First-principles data

LaIr2B2 in Fddd was studied in DFT (r2SCAN), where its crystallographic density D_x equals 11.80 g/cc, its energy relative to the most stable decomposition products equals -63 meV per atom, its atomisation energy per atom equals 6.96 eV per atom and its total density of states (TDOS) at E_F equals 0.41 per eV per atom.
Within DFT (r2SCAN), BaLa2ZnO5 in I4/mcm is found to have a crystallographic density D_x of 6.74 g/cc, an energy relative to the most stable decomposition products of -18 meV per atom and an atomisation energy per atom of 5.91 eV per atom.
Within DFT (r2SCAN), Ag6 Ba2 S5 in P-1, #2 is found to have a crystallographic density D_x of 5.93 g/cc, an energy relative to the most stable decomposition products of 28 meV per atom and an atomisation energy per atom of 3.60 eV per atom.
Ho2 Ir1 Pt1 in P4/mmm, #123 was studied in DFT (PBEsol), where its crystallographic density D_x equals 15.24 g/cc and its total density of states (TDOS) at E_F equals 0.57 per eV per atom.
Bi1 N2 O8 Tl1 in P222_1, #17 was studied in r2SCAN+rVV10, where its crystallographic density D_x equals 6.66 g/cc, its energy relative to the most stable decomposition products equals 25 meV per atom and its atomisation energy per atom equals 3.76 eV per atom.
Within DFT (r2SCAN), Al3 As1 Li2 O8 in R-3m, #166 is found to have a crystallographic density D_x of 3.86 g/cc, an energy relative to the most stable decomposition products of 35 meV per atom and an atomisation energy per atom of 5.47 eV per atom.
Br2 F2 Sn1 in I4/mmm, #139 was studied in rev-vdW-DF2, where its crystallographic density D_x equals 3.97 g/cc.
Ba1 Ce2 Rh6 in R-3m, #166 was studied in DFT (PBE), where its crystallographic density D_x equals 10.07 g/cc, its energy relative to the most stable decomposition products equals 47 meV per atom, its atomisation energy per atom equals 5.50 eV per atom and its total density of states (TDOS) at E_F equals 1.04 per eV per atom.